DFT results

1. Al₃Tl₄Ge₃O₁₂Cl (P2₁): r2SCAN meta-GGA E_f -2.05 eV atom⁻¹
2. CdBaGeS₄ (I4̄): r2SCAN meta-GGA E_f -1.18 eV atom⁻¹